With r2SCAN+rVV10, we obtain for the reaction Ta-O + H2S → Ta-SH + H-O of one molecule with one Ta-O bond in a-Ta2O5 (after reaction at a typical 2.02 Å bond between the Ta under attack (6 O neighbors) and the leaving O (2 Ta neighbors, bond angle 167°)) (remark: a learned potential made the glass; other bonds change too; the attacked bond doesn't fully break) a leaving-group distance d(Ta–O_lg) at the attacked Ta of 2.30 Å, a distance between the attacked Ta and the S of the molecule of 2.61 Å, a distance d(S–H) between the molecule's S and the H being transferred of 3.79 Å and a distance between the leaving O and the transferred H of 0.99 Å.